Calculated properties

CsGaSbH (space group P3m1) by DFT-PBEsol -> cell volume per atom 27.4 A^3/atom
La2ScCu (space group P4mm) by DFT (LDA) -> formation enthalpy -0.05 eV/atom
LaScCu2O2Te2 (space group P4mm) by hybrid DFT (HSE06) (remark: doubtful: the cell is unstable against strain in DFT) -> elastic constant C11 152.3 GPa, elastic constant C12 44.63 GPa, elastic constant C13 49.92 GPa, elastic constant C33 104.4 GPa, elastic constant C44 -47.12 GPa
CuPtF6 (space group R-3) by rVV10 -> N(E) within ~0.2 eV of EF 0.677 states/eV per atom, spin polarisation in the vicinity of the Fermi level -99.98 %, highest spin magnetic moment among all atomic sites 0.684 μ_B
BaHfP2O8 (space group C2/m), -0.75% uniaxial strain along [001] by DFT (r2SCAN) -> min. optical phonon freq. at Γ (imag. as negative) 47.18 cm^-1, direction-averaged optical dielectric constant 2.835, static refractive index n(0) averaged over directions 1.684
ordered Zn0.25Cd0.75At2 (space group P-3m1) by HSE06+D3 -> theoretical electronic band gap 2.17 eV
Zr4N3O (space group Cmmm) by DFT (LDA) -> N(E) within ~0.2 eV of EF 0.364 states/eV per atom
InGa2AlAs4 (space group P3m1) by DFT-PBEsol -> formation enthalpy -0.29 eV/atom
Co3NiMn4 (space group Im-3m) by optB88-vdW (remark: doubtful: it includes the strain energy of another functional's geometry) -> formation enthalpy -0.02 eV/atom
In4N2PAs (space group Pm), +4.5% shear strain between [010] and [001] by DFT (r2SCAN) -> mean nearest-neighbor separation 2.276 angstrom, smallest first-neighbour distance of indium 2.166 angstrom, longest In bond length in the first coordination shell 2.574 angstrom
Li2Na2ZrS3Se (space group P1) by DFT-PBEsol (remark: doubtful: it relaxed to a cell whose proportions differ from the given one's by over 8%) -> theoretical electronic band gap 2.27 eV
BiInS3 (space group R-3) by DFT (r2SCAN) -> density 5.602 g/cc, mean nearest-neighbor separation 2.627 angstrom, a 6.810 angstrom, lattice constant c 18.59 angstrom, mean separation ⟨d⟩ between sulfur and its 4 closest neighbors 2.736 angstrom
ZnCd3SSe2Te (space group Cm), +3% uniaxial strain along [010], other dimensions held by hybrid DFT (HSE06) -> mean nearest-neighbor separation 2.575 angstrom, smallest first-neighbour distance of tellurium 2.679 angstrom, longest Te bond length in the first coordination shell 2.837 angstrom
HfTaGe (space group Ima2) by WC -> N(E) within ~0.2 eV of EF 0.518 states/eV per atom
HgGe2ZnTe4 (space group C2/m) by DFT (r2SCAN) -> cell volume per atom 26.1 A^3/atom
Cu2AlBSe4 (space group I-4) by DFT (LDA) -> cell volume per atom 18.3 A^3/atom